Simulation summary

Compound, Case, Theory, Remark, Ionization energy without geometry relaxation [eV], Adiabatic ionisation potential (AIP) [eV], Vertical electron affinity [eV], Adiabatic EA [eV], Vertical detachment energy of the anion [eV]
gaseous ScCl2(NEt2), name: dichloro(diethylamido)scandium, CCSD(T)//ωB97X-D3(BJ), not checked against measurements, 8.49, 7.95, 0.17, 0.96, 1.26